Calculated properties

CCSD(T)//ωB97X-D3(BJ) gives NCO⁻ formation from gaseous BH2(NCO) by electron-induced ion-pair dissociation, leaving BH2⁺ (remark: not checked against measurements) a 0 K thermochemical threshold energy of 10.51 eV.